First-principles data

At the PBEsol level, tetragonal Al₃NiPt₂ (No. 115) (pressurized to 8 GPa) shows a density of states within about 0.2 eV of the Fermi level of 0.478 states/eV per atom.

At the mBEEF level, orthorhombic PtCo₅NbTi (No. 25) shows a density of states within about 0.2 eV of the Fermi level of 0.610 states/eV per atom.